Calculated properties

LDA gives a (10-10) slab of Mg2FeGa3 (#194) (t_film = 4.5 Å) (remark: doubtful: it includes the strain energy of another functional's geometry) a surface formation energy of 1.1 J m-2.
r2SCAN predicts that MnFe2PtNi4 (Amm2) has a mean bond length at the Fe site for 12-fold coordination of 2.566 angstrom.
PBEsol predicts that CdSn3Te4 (P4/mmm) has an electronic density of states near the Fermi level (within about 0.4 eV) of 0.191 states/eV per atom.
MACE-MPA-0 (machine-learned potential) predicts that a neutral native C interstitial in Si6CGe5 (#6) (24-atom cell, μ_i = μ_i(pure element)) has a defect formation energy of 0.6 eV.
MACE-MPA-0 (machine-learned potential) predicts that a neutral missing Cu atom (site 1 of 2) in Ag3Cu4 (#146) (28-atom cell, Ag-rich growth conditions) has a defect formation energy of 0.9 eV.
r2SCAN gives Lu substituting for Ba in NiAs-type BaO (P63/mmc) (1 in 18) (remark: doubtful) a net magnetic moment of the simulation cell (spin only) of 0.006 μ_B and a highest spin moment of any atom of 0.000 μ_B.
HSE06 predicts that a neutral missing Bi atom in a sheet of CaBi2S4 (28-site supercell) (remark: doubtful) has a CBM depth below vacuum of 5.0 eV.
r2SCAN predicts that a (11-20) slab of Pb4CdSTe4 (#166) (t_film = 8.8 Å) has an ionization potential of 5.0 eV.
r2SCAN predicts that a (110) slab of HfZrBi (#107) (t_film = 10.6 Å) has an average nearest-neighbor distance ⟨d_NN⟩ of 3.005 angstrom, a film thickness measured between the outermost atomic centers of 8.655 angstrom and a separation of the closest pair of atoms of 2.960 angstrom.
PBEsol predicts that a (100) slab of Co3Pt4Ni (#139) (t_film = 3.8 Å) has a surface formation energy of 2.5 J m-2.
r2SCAN predicts that Co4Ge6SnSi (#8) has an electronic density of states near the Fermi level (within about 0.4 eV) of 0.417 states/eV per atom and an enthalpy of mixing ΔH_mix from the Aem2 end members Co2Ge3Si and Co2Ge3Sn of 13.52 meV/atom.
WC gives a neutral missing Se atom (site 1 of 3) in Cd3ZnSe3Te (#6) (32-atom cell, μ_i = μ_i(pure element)) (remark: doubtful: it includes the strain energy of another functional's geometry) a defect formation energy of 3.4 eV.
PBEsol gives a neutral missing N atom in antiperovskite Co3CuN (35-site supercell) an electronic density of states near the Fermi level (within about 0.4 eV) of 1.162 states/eV per atom, a spin polarisation of the electronic states near the Fermi level of -53.39 %, a net magnetic moment of the simulation cell (spin only) of 27.09 μ_B and a highest spin moment of any atom of 1.457 μ_B.
r2SCAN gives Al at the Co position in CoNi3Ge2Si2 (#38) (on 1 of 4 sublattice sites) an electronic density of states near the Fermi level (within about 0.4 eV) of 0.310 states/eV per atom.
HISS gives a two-dimensional (2D) nanosheet of NbCrS5 (#11) (2 ML) a calculated energy band gap of 0.0 eV.
PBEsol gives Hf substituting for Nb in TaNb (Fd-3m) (1 in 16) an energy of substitution of 0.3 eV.
PET-OMAD-S (machine-learned potential) gives Ta4Ru3Al (P4/mmm) a bulk modulus B_0 of 213 GPa.
r2SCAN+D3(BJ)-ATM predicts that Ti substituting for Ru (site 1 of 3) in Ru2Ge3 (P-4c2) (1 in 16) has a net magnetic moment of the simulation cell (spin only) of 2.014 μ_B and a highest spin moment of any atom of 0.719 μ_B.
PBEsol gives Hf at the Gd position (site 1 of 2) in Gd2O3 (#206) (on 1 of 16 sublattice sites) a net magnetic moment of the simulation cell (spin only) of 104.1 μ_B and a highest spin moment of any atom of 6.828 μ_B.
SevenNet-0 (machine-learned potential) gives CsK2Li3Se3O12 (#44) a formation energy of -1.4 eV atom⁻¹.
SCAN predicts that a neutral Te interstitial in Pd2SbTe3 (P-3) (36-atom cell) has an electronic density of states near the Fermi level (within about 0.4 eV) of 0.507 states/eV per atom.
mBEEF predicts that Sb at the Ca position in CaLu2O4 (#63) (on 1 of 4 sublattice sites) has a net magnetic moment of the simulation cell (spin only) of 1 μ_B and a highest spin moment of any atom of 0.358 μ_B.
LDA gives a (0001) slab of Pt2In3 (#164) (t_film = 16.6 Å) (remark: doubtful) a vacuum work function of 4.3 eV.
r2SCAN gives the (10-10) surface of BaLa3 (R-3m) (10.8 Å film) an average nearest-neighbor distance ⟨d_NN⟩ of 3.610 angstrom, a film thickness measured between the outermost atomic centers of 10.98 angstrom and a separation of the closest pair of atoms of 3.377 angstrom.
PET-OMat-S (machine-learned potential) predicts that TiTaRu2Al4 (P4mm) has a mean atomic volume of 16 A^3/atom.
MEAM (force field) gives a (001) slab of Ca4Mg (#114) (t_film = 11.5 Å) a surface formation energy of 0.5 J m-2.
AM05 gives I at the Te position (next to 3 Mg and 1 Zn) in MgZn2SeTe2 (#156) (on 1 of 18 sublattice sites) a calculated largest spacing between adjacent energy levels near the Fermi level of 0.652 eV and a calculated HOMO-LUMO gap of 0.000 eV.
r2SCAN+D3(BJ) predicts that a sheet of WMoSe2Te2 (C2/m) (1 layer) has an energy of cleavage of 0.5 J m-2.
HSE06 gives neutral Sc on the Al site in ScGa2AlN4 (#115) (32-atom cell, μ_i = μ_i(pure element)) (remark: doubtful: it includes the strain energy of another functional's geometry) a defect formation energy of 0.0 eV.
r2SCAN gives the (100) surface of MnPdNiGa (I-4m2) (9.5 Å film) a vacuum work function of 4.4 eV.
GAM predicts that Cu7Zn2 (#189) (remark: doubtful: it includes the strain energy of another functional's geometry) has a formation energy of 0.0 eV atom⁻¹.
BEEF-vdW gives a (100) slab of CoGe (#62) (t_film = 5.4 Å) (remark: doubtful: it includes the strain energy of another functional's geometry) a surface formation energy of 1.9 J m-2.